DFT results

According to r²SCAN, Ca₃N₆Nb₂Zr [C2/m] has a 4d-projected electron count per Zr site in the occupied bands of 2.2, an occupied Zr 4d band center relative to the Fermi level of -4.43 eV, a 4d-projected electron count per Nb site in the occupied bands of 3.1, an occupied Nb 4d band center relative to the Fermi level of -4.56 eV, a 2p-projected electron count per N site in the occupied bands of 4.4 and an occupied N 2p band center relative to the Fermi level of -4.18 eV.
According to r2SCAN+rVV10, C₉H₂₀O₄S₂ [P1̄] has a 2p-projected electron count per C site in the occupied bands of 3.2, a DOS-weighted average of E − E_VBM over occupied C 2p states of -3.72 eV, a 1s-projected electron count per H site in the occupied bands of 0.7, a DOS-weighted average of E − E_VBM over occupied H 1s states of -4.19 eV, a 2p-projected electron count per O site in the occupied bands of 4.8 and a DOS-weighted average of E − E_VBM over occupied O 2p states of -2.20 eV.
At the r2SCAN+rVV10 level, Rb₃S₂Te [P6̄2m] shows a 3p-projected electron count per S site in the occupied bands of 4.8 and a DOS-weighted average of E − E_VBM over occupied S 3p states of -2.14 eV.
According to r²SCAN, Y(SH)S [P21/m] has a 4d-projected electron count per Y site in the occupied bands of 1.7, a 1s-projected electron count per H site in the occupied bands of 0.5, a DOS-weighted average of E − E_VBM over occupied H 1s states of -5.08 eV, a 3p-projected electron count per S site in the occupied bands of 4.7 and a DOS-weighted average of E − E_VBM over occupied S 3p states of -2.05 eV.